## BaCaTi2O6 in I-42m, on the lattice of SrCaTi2O6
LDA results
lowest optical phonon at the zone centre (negative if imaginary): -54.95 cm⁻¹
mean electronic relative permittivity: 6.496
long-wavelength refractive index (mean over directions): 2.549
birefringence (extraordinary less ordinary index): 0.012

## SrPbTi2O6 in Fm-3m, +1.5% uniaxial strain along [111], other dimensions held
PBE results
energy relative to the unstrained cell: 2.379 meV/atom
uniaxial stress, positive in tension: 4.442 GPa

## ordered In1.5Ga0.5O3 in R3
PBE+D3(BJ) results
volume: 12.2 Å³ per atom

## 4H-SiC, -2% uniaxial strain along [0001]
PBE+D3(BJ) results
calculated band gap: 2.16 eV
lab value: unstrained SiC (4H, P63mc): band gap 3.25 eV (indirect)